Pb2Fe2Si2O9 (Pbcn): theory against experiment

Density: experiment: 6.3 g/cm³ (melanotekite) | calculated: r2SCAN+U 6.18 g/cm³